Calculated properties

[rev-vdW-DF2//r2SCAN+rVV10] Si(111) covered by 1 ML H (one per top Si atom), etch step (*Si)SiCl3 → *SiCl + SiCl2(g) (SiCl2 leaving), 1.15 nm² cell (remark: r2SCAN+rVV10 missed its lab check on barriers): activation barrier = 1.67 eV, reverse barrier (from the adsorbed products) = 0.26 eV, overall barrier (largest rise from any state to a later one, desorption included) = 1.69 eV
[harmonic transition-state theory on RPBE//rev-vdW-DF2] elementary step SiCl2I2* → SiCl2I* + I* at the Co/Si-terminated (100) surface of CoSi: log10 of the backward rate constant in s⁻¹ (300 °C, per site at unit coverages) = -1.5, log10 of the reaction probability per collision from the gas (300 °C) = -4.4
[r2SCAN+rVV10//rev-vdW-DF2] cyclo[CH2CHCHCHCH2CHCHCH] on Al-terminated θ-CuAl2(001) (remark: the same calculation in rev-vdW-DF2 missed its lab check): formation energy (against CH4(g) and H2(g)) = 8.57 eV
[r2SCAN on HSE06 geometries] HfO2 (space group Pca2_1), C-on-O substitution, charge +1, spin 1/2, on the O site with 4 Hf at a mean 2.18 Å, about C1 symmetry, nucleus: O with 3 Hf at 2.04 to 2.15 Å, 2.72 Å from the atom with the most spin (remark: the electron may be partly the host's own; in a test radical the isotropic part was over 25% off the all-electron value): isotropic ¹⁷O hyperfine coupling a = -12.5 MHz, axial ¹⁷O hyperfine coupling b (A∥ = a + 2b) = -5.56 MHz
[r2SCAN+rVV10] initially bare Al(111), after adsorbing 1.2 N per nm², 0.83 nm² cell (remark: a rebuilt layer, which a real surface needn't reach; from a provisional projection): mean ICOHP of the intact back bonds to Al before the modification (surface Al bonded to 1 N of the added atoms) = -1.83 eV, mean ICOHP of the intact back bonds to Al after the modification (surface Al bonded to 1 N of the added atoms) = -1.72 eV
[DFT-r2SCAN] low-density a-InGaZnO4 model with ρ = 5.24 g·cm⁻³, O atom (bonded to 1 In, 1 Ga and 1 Zn; 3.37 Å from the defect) at an O vacancy (charge +2; the missing O was bonded to 1 In, 1 Ga and 1 Zn; nearest metals Ga at 2.1 Å, In at 2.4 Å, Zn at 2.4 Å, Zn at 2.8 Å and In at 3.2 Å) (remark: not checked against measurements; a learned potential made the glass; without the cell's charged background, about 0.2 eV higher per unit of positive charge; with the core hole its sign may differ): initial-state O 1s binding-energy shift (relative to its element's mean in the defect-free film) = 0.18 eV, initial-state O 1s binding-energy shift (relative to the same atom without the defect) = 0.51 eV
[binary-encounter-Bethe (BEB) theory on Hartree-Fock orbitals with an ωB97M-V threshold] gaseous B(OH)2, name: dihydroxoboron (remark: not checked against measurements): total electron-impact ionization cross section at 70 eV = 5.08 Å², total electron-impact ionization cross section at 100 eV = 5.17 Å², total electron-impact ionization cross section at 200 eV = 4.38 Å², total electron-impact ionization cross section at 500 eV = 2.72 Å², total electron-impact ionization cross section at 1000 eV = 1.69 Å²
[harmonic transition-state theory on optB88-vdW//rev-vdW-DF2] reaction Al(N(CH3)2)3Br* → Al(N(CH3)2)2Br* + N(CH3)2* on Al-terminated γ-TiAl(110) (remark: the same calculation in rev-vdW-DF2 missed its lab check on barriers): log10 of the forward rate constant in s⁻¹ (200 °C) = 6.9, log10 of the forward rate constant in s⁻¹ (300 °C) = 8.0, log10 of the forward rate constant in s⁻¹ (400 °C) = 8.8, log10 of the backward rate constant in s⁻¹ (300 °C, per site at unit coverages) = 2.7
[ωB97M-V//ωB97X-D3(BJ)] gas-phase dissociative electron attachment e⁻ + AuMe3(PMe3) → AuMe2(PMe3)⁻ (as loosely held pieces) + CH3 (remark: not checked against measurements): thermochemical threshold energy at 0 K = 0.45 eV
[DFT-r2SCAN] amorphous oxide of In and Ga in the atomic ratio 3:1, In atom (bonded to 6 O; to 5 O without the defect; 3.87 Å from the defect) at an O vacancy (charge 0; the missing O was bonded to 3 In and 1 Ga; nearest metals In at 1.9 Å, In at 2.2 Å, In at 2.5 Å, Ga at 3.1 Å and Ga at 3.5 Å) (remark: such values missed their lab check, which had only other elements; a learned potential made the glass; it may ionize in a larger cell; includes a lasting rearrangement of the glass; the sign means little, as η is near 1): quadrupole coupling C_Q of ¹¹⁵In = 220 MHz, field-gradient asymmetry η = 0.99
[HSE06 on r2SCAN+rVV10 geometries] layered hexagonal (held flat) GaN with Zn on 4.17% of the cation sites and Si on 4.17% of the cation sites, stress-free, one quasi-random Ga44Zn2Si2N48 cell (remark: this method missed its lab check): calculated band gap (counting any defect levels) = 2.74 eV
[DFT-PBEsol] polar o-ZrO2 with 6.25% of the cations replaced by Y and 1.56% of the O sites left vacant as compensation, (001) film at -3% biaxial strain, one quasi-random Zr30Y2O63 cell (remark: not checked against measurements): lattice constant a = 5.107 Å, lattice constant b = 4.914 Å, lattice constant c = 5.210 Å
[HISS] Ga-site Al near the a-Al2O3/a-InGaZnO4 interface, 6.3 Å into the amorphous InGaZnO4 from interface 1 (remark: one site in one model; shallow levels aren't counted): stable charge across the gap of amorphous InGaZnO4 = 0.00 e
[LAK on r2SCAN geometries] amorphous In-Zn oxide (In:Zn = 5:1), O atom (neighbours In at 2.09 Å (which has 4 O), In at 2.13 Å (4 O), In at 2.26 Å (6 O), In at 2.34 Å (6 O); 2.61 Å from the defect) at an O vacancy (charge +2; the missing O was bonded to 3 In and 1 Zn; nearest metals Zn at 2.5 Å, In at 2.6 Å, In at 2.7 Å, In at 2.7 Å and In at 3.0 Å) (remark: such values missed their lab check; a learned potential made the glass): quadrupole coupling C_Q of ¹⁷O = -1.94 MHz, field-gradient asymmetry η = 0.69
[B3LYP-D4/C-PCM] first transition state in the aqueous cleavage of the Si-O bond of Si(OH)-O at a corner of the cage Si4O6, whose other corners bear H (a cluster model of SiO2) by HF, 3 further explicit waters, etchant at 1 mol/L, associative path; at this point: Si-F forms: Si-O distance (bond to the leaving group) = 1.662 Å, magnitude of the imaginary frequency = 183 cm-1, Si-F distance (forming bond) = 2.339 Å, angle between the forming bond and the bond to the leaving group = 81 degrees
[r2SCAN+rVV10 on r2SCAN geometries] an extra Ge atom in amorphous SiO2, mean over cells' lowest sites (remark: not checked against measurements; a learned potential made the glass): transition level above valence band (+2/+1) = 2.22 eV, transition level above valence band (+1/0) = 2.95 eV
[HISS] near-interface Si dangling bond with three O back-bonds at SiO2/Si-strained Si0.75Ge0.25(001), 3.6 Å into the amorphous SiO2 from interface 2 (remark: one site in one model; the same calculation in HSE06 missed its lab check): effective correlation energy U (charge 0) = 1.99 eV
[LAK with a full core hole on r2SCAN geometries] amorphous In-Ga-Zn-O (In:Ga:Zn = 1:3:2), O atom (neighbours Ga at 1.80 Å (which has 4 O), Zn at 1.96 Å (4 O), Zn at 2.00 Å (4 O)), defect-free, quenched sample 4, 1 eV broadening, energy scale calibrated to ZnO's measured peak (remark: such values missed their lab check; a learned potential made the glass): onset of the O K-edge absorption (where the cross-section reaches 0.25 Mb) = 531.98 eV, centroid of the O K-edge absorption (over 528 to 548 eV) = 538.49 eV, peak energy of the O K-edge absorption (1st of 4 peaks) = 535.3 eV, peak energy of the O K-edge absorption (2nd of 4 peaks) = 539.4 eV, peak energy of the O K-edge absorption (3rd of 4 peaks) = 542.1 eV, peak energy of the O K-edge absorption (4th of 4 peaks) = 544.7 eV
[r2SCAN+rVV10] ZnEt2 adsorbed on bare hexagonal La2O3(0001), coverage 0.83 per nm², intact (remark: not checked against measurements): adsorption energy (negative if bound) = -1.17 eV
[r2SCAN+rVV10] 3R-MoS2 (space group R3m), B-on-S substitution, on the 3a site with 3 Mo neighbours at a mean 2.40 Å: Bader charge of the B atom (defect charge -1) = -0.33 e
[r2SCAN-D4//ωB97X-D3(BJ)] the gas-phase oxidative addition Ru(dmbd)(CO)2 + SiH2Cl2 → Ru(SiH2Cl)(dmbd)Cl(CO)2, dmbd: 2,3-dimethylbutadiene (remark: the same calculation in ωB97M-V missed its lab check on transition metals' reaction enthalpies): reaction enthalpy at 298 K = -59.4 kJ/mol
[r2SCAN on r2SCAN+rVV10 geometries] free-standing ZrO2 slab (parent phase: tetragonal P42/nmc, orientation: (001), cation layers: 6), indexed on a 3.6 × 3.6 × 5.2 Å cell, with 2 × (O replaced by 2 F) on each face per 26 Å² cell (remark: not checked against measurements; it may have no barrier to the lower form; only metastable): surface energy (mean of both faces, relative to the crystal and free HF and H2O at 0 K) = -1.00 J/m², energy relative to the bulk monoclinic (P21/c) phase and free HF and H2O at 0 K = -190.4 meV per cation, energy change from the bare film (per O replaced by 2 F, taking up HF and giving off H2O, negative if favorable) = -1.927 eV, magnitude of the difference between its faces' vacuum levels = 0.03 eV
[HSE06-D3(BJ)//r2SCAN+rVV10] clean Si0.75Ge0.25(001)-(2×1) with a_in-plane = a_Si (ε = −1.0%), reaction AsH3(g) → AsH2* + H* (dissociative adsorption; AsH2 goes to the Si atom and H to the Ge atom) at the two atoms of one dimer (bare Si and bare Ge), 2.36 nm² cell (remark: r2SCAN+rVV10 missed its lab check on barriers; one random arrangement of the alloy): activation barrier (from the adsorbed state) = 0.82 eV, transition-state energy (relative to the separated reactants) = -0.37 eV, reverse barrier = 1.75 eV
[DFT-r2SCAN] two H trapped at one O vacancy in amorphous In–Ga–O with an In:Ga cation ratio of 1:5 (remark: a learned potential made the glass; not checked against measurements; the RPA puts such levels lower in energy): standard deviation over sites of the transition level (+2/0) = 0.26 eV, standard deviation over sites of the transition level (+2/0, after any downhill hop at each charge) = 0.28 eV